First-principles data

Within r²SCAN, Pb$_{2}$Sn$_{2}$AsSb$_{3}$ (#12) is found to have a crystal density of 7.837 g/cm^3, an avg. NN distance r$_{NN}$ of 2.989 angstrom, a cell parameter a of 14.41 angstrom, a cell parameter along the b axis of 4.339 angstrom, a unit-cell parameter c of 7.528 angstrom and an angle β between the conventional lattice vectors a and c of 100.6 degrees.

Within PET-OMAD-S+D3(BJ) (machine-learned potential), C7H3F2N (P21/m) (at 1 GPa) (remark: without LO-TO splitting) is found to have a top zone-centre optical mode of 3149 cm-1.

LiICl$_{2}$ (#194) (at 2 GPa) was studied in PET-OMAD-S (machine-learned potential), where its V/N equals 23 Å³/atom.

Within r²SCAN, Y$_{5}$Te$_{7}$ (#12) is found to have a crystal density of 5.726 g/cm^3, an avg. NN distance r$_{NN}$ of 3.052 angstrom, a cell parameter a of 14.33 angstrom, a cell parameter along the b axis of 4.240 angstrom, a unit-cell parameter c of 13.17 angstrom and an angle β between the conventional lattice vectors a and c of 104.2 degrees.